Calculated properties

At the HSE06 on r2SCAN geometries level, a Ga atom (bonded to 4 O at 1.79 to 1.89 Å) in indium gallium oxide (amorphous, 1 In per 2 Ga) (pristine, quenched model 7) (remark: such values missed their lab check; a learned potential made the glass) shows a quadrupole coupling C_Q of ⁷¹Ga of -15.8 MHz.

According to HSE06 hybrid DFT, a C dopant on an O site paired with a Nb dopant on a Hf site in monoclinic HfO₂ (P2₁/c) (charge -2, spin 1/2, on the O site with 4 Hf at a mean 2.20 Å, about C1 symmetry, nucleus: O with 2 Hf at 2.03 to 2.09 Å and 1 Nb at 2.10 Å, 2.1 Å from the atom with the most spin) has a principal ¹⁷O hyperfine value (smallest in size) of -2.50 MHz, a principal ¹⁷O hyperfine value (middle in size) of 6.51 MHz, a principal ¹⁷O hyperfine value (largest in size) of 7.04 MHz and a core-polarization part of the isotropic ¹⁷O hyperfine coupling of 1.22 MHz.

According to optB88-vdW//rev-vdW-DF2, CHOH adsorbed on Mo(110) precovered with 4.5 N(CH3)2 per nm² (1.12 nm² cell) (remark: the same calculation in rev-vdW-DF2 missed its lab check on clean surfaces) has a formation energy (against CH4(g), H2O(g) and H2(g)) of 1.22 eV.

At the PBEsol on r2SCAN geometries level, dissolved Ca in TaC (Fm-3m) (rich limits set by the pure elements or spontaneous vacancies, ignoring other compounds) (remark: the same calculation in r2SCAN missed its lab check; this route is in doubt) shows an equilibrium activation energy of diffusion by Ta vacancies, from its most stable site (Ta-rich) of 9.09 eV and an equilibrium activation energy of diffusion by Ta vacancies, from its most stable site (C-rich) of 8.66 eV.

According to DFT (PBEsol), the band of the rock of CH3 bonded to N (mixed with the antisymmetric N-C stretch of CH3 bonded to N; the 3rd highest in wavenumber of 3 such; 6 modes per cell) at the reacting site after the step Mg-O-H* + Hf(NMe2)4 → Mg-O-Hf(NMe2)3* + HNMe2 (earlier: MgCp2 binds at O-H and loses Cp as CpH, then H2O replaces the grafted group's Cp with OH, releasing CpH) on α-cristobalite SiO2(101) with 4.9 single silanols per nm² (1.6 nm² cell) (remark: not checked against measurements; the product may have lower forms; rough, from few k-points) has an infrared intensity (per cell, summed over both in-plane directions) of 59 km/mol.

According to r2SCAN meta-GGA, a N dopant on an O site paired with a Zn dopant on an Al site in alpha-Al₂O₃ (most stable geometry for each charge state) (remark: the supercell may bias an open shell's anisotropy; not checked against measurements) has a slope of the formation energy with tensile biaxial strain in the (001) plane (charge 0) of -172 meV/%, a slope of the formation energy with tensile strain under uniaxial stress along [100] (charge 0, minimum over orientations) of -92 meV/% and a slope of the formation energy with tensile strain under uniaxial stress along [100] (charge 0, maximum over orientations) of -44 meV/%.

At the harmonic transition-state theory on RPBE//rev-vdW-DF2 level, the reaction Si3H8* → SiH3SiHSiH3* + H* on Co/Si-terminated CoSi(100) precovered with 0.6 iPr-dad per nm² (1.56 nm² cell, iPr-dad: 1,4-diisopropyl-1,4-diazabutadiene) shows a log10 of the backward rate constant in s⁻¹ (300 °C, per site at unit coverages) of 6.4 and a log10 of the reaction probability per collision from the gas (300 °C, if the layer doesn't block it) of 0.0.

At the ωB97M-V//ωB97X-D3(BJ) level, the gas-phase dissociative ionization e⁻ + IrCp(vtms) → Ir(vtms)⁺ (rearranged) + Cp + 2 e⁻ (vtms: vinyltrimethylsilane) (remark: not checked against measurements) shows a thermochemical threshold energy at 0 K of 10.27 eV.